- gaseous Sc(SiH3)3, name: tris(silyl)scandium: ωB97X-D3(BJ) r(Sc-Si) (center to ligand) 2.697 Å, smallest Si–Sc–Si bond angle 119 degrees, largest Si–Sc–Si bond angle 121 degrees